DFT results

Fe2AlGa3O8 (space group R-3m)
functional: DFT (PBEsol)
remark: not the ground state
average DOS within approximately ±0.4 eV of the Fermi level: 0.415 states/eV per atom
degree of spin polarisation around E_F: -98.30 %
Voigt–Reuss–Hill shear modulus: 69.55 GPa
Young's modulus (Voigt–Reuss–Hill average): 185.8 GPa
elastic modulus C11: 306.2 GPa
elastic modulus C12: 148.4 GPa

Zr2As2TeSe (space group Imm2)
functional: r2SCAN meta-GGA
average DOS within approximately ±0.4 eV of the Fermi level: 0.201 states/eV per atom

Ru3RhSn8 (space group P422)
functional: r2SCAN meta-GGA
average DOS within approximately ±0.4 eV of the Fermi level: 0.527 states/eV per atom

TaNbRh2In (space group Cmcm)
functional: r2SCAN+rVV10
average DOS within approximately ±0.4 eV of the Fermi level: 0.721 states/eV per atom

CaTaO3 (space group P4/mbm)
functional: r2SCAN+D3(BJ)-ATM
average DOS within approximately ±0.4 eV of the Fermi level: 0.254 states/eV per atom

TaCu3Zn2 (space group P4/mmm)
functional: SCAN
average DOS within approximately ±0.4 eV of the Fermi level: 0.401 states/eV per atom

Mg4Sc4CoNi (space group Cmmm)
functional: DFT (PBEsol)
average DOS within approximately ±0.4 eV of the Fermi level: 0.680 states/eV per atom
degree of spin polarisation around E_F: -1.70 %
Voigt–Reuss–Hill shear modulus: 31.28 GPa
Young's modulus (Voigt–Reuss–Hill average): 79.80 GPa
highest Γ-point phonon frequency of the simulation cell: 269.3 1/cm
largest atomic spin magnetic moment: 0.272 μB

MnIr4 (space group I4/m)
functional: r2SCAN meta-GGA
remark: not the ground state
average DOS within approximately ±0.4 eV of the Fermi level: 0.799 states/eV per atom
degree of spin polarisation around E_F: 28.22 %
largest atomic spin magnetic moment: 3.630 μB

InGa2 (space group I41/amd)
functional: PBEsol+D3(BJ)
average DOS within approximately ±0.4 eV of the Fermi level: 0.429 states/eV per atom

Nb8AsP7 (space group Cmm2), 12 GPa
functional: N12
average DOS within approximately ±0.4 eV of the Fermi level: 0.209 states/eV per atom

HfZr3Se6Te2 (space group P3m1), +1.5% biaxial strain in the (0001) plane, other dimensions held
functional: rev-vdW-DF2
average DOS within approximately ±0.4 eV of the Fermi level: 0.238 states/eV per atom

AgAuNi10 (space group C2/m)
functional: vdW-DF-cx
average DOS within approximately ±0.4 eV of the Fermi level: 1.545 states/eV per atom
degree of spin polarisation around E_F: -57.11 %
largest atomic spin magnetic moment: 0.552 μB

Pt8AgAu (space group P2/m)
functional: r2SCAN meta-GGA
average DOS within approximately ±0.4 eV of the Fermi level: 1.170 states/eV per atom
Voigt–Reuss–Hill shear modulus: 53.25 GPa
Young's modulus (Voigt–Reuss–Hill average): 148.6 GPa
highest Γ-point phonon frequency of the simulation cell: 205.0 1/cm
Pt4Ag–Pt4Au mixing energy (R-3m endmembers as reference): -7.058 meV atom⁻¹
Hill-averaged Poisson ratio: 0.395

AgSbAsF12 (space group P1)
functional: rVV10
average DOS within approximately ±0.4 eV of the Fermi level: 0.244 states/eV per atom
Voigt–Reuss–Hill shear modulus: 8.39 GPa
Young's modulus (Voigt–Reuss–Hill average): 22.03 GPa
highest Γ-point phonon frequency of the simulation cell: 682.9 1/cm
AgSb2F12–AgAs2F12 mixing energy (P-1 endmembers as reference): 1.002 meV atom⁻¹
Hill-averaged Poisson ratio: 0.313

YAl (space group Pm-3m)
functional: r2SCAN+SOC
average DOS within approximately ±0.4 eV of the Fermi level: 0.391 states/eV per atom

HfMgB4 (space group P6/mmm), 2/2 superlattice
functional: DFT (PBEsol)
average DOS within approximately ±0.4 eV of the Fermi level: 0.142 states/eV per atom